LAK on r²SCAN geometries predicts that an O atom (neighbours Zn at 1.91 Å (which has 4 O), Zn at 1.97 Å (4 O), Zn at 2.01 Å (4 O), Ga at 2.15 Å (5 O); 2.49 Å from the defect) at interstitial H (charge 0; as H on metal; nearest metals Zn at 1.7 Å, In at 2.0 Å, Zn at 2.8 Å, Zn at 2.9 Å and Zn at 3.0 Å) in amorphous InGaZnO_x (In/Ga/Zn molar ratio 2/1/3) (remark: a learned potential made the glass; the structure isn't a minimum in HSE06; this form is never the stable one in HSE06) has a ¹⁷O a<sub>iso</sub> of -21.9 MHz, a smallest-magnitude principal value of the ¹⁷O hyperfine tensor of -6.0 MHz, an intermediate-magnitude principal value of the ¹⁷O hyperfine tensor of -6.2 MHz and a principal ¹⁷O hyperfine coupling constant of largest magnitude of -53.4 MHz.